Crystal  Space group  System  Theory  Fröhlich scattering fraction for holes in the impurity-free crystal at 300 K [%]  Hole deformation potential [eV]  ε$_∞$ used in AMSET
monoclinic CsLuO$_2$  P2$_1$/m  temperature: 300, carriers: holes, doping: 19  r²SCAN  96  0.6  3.8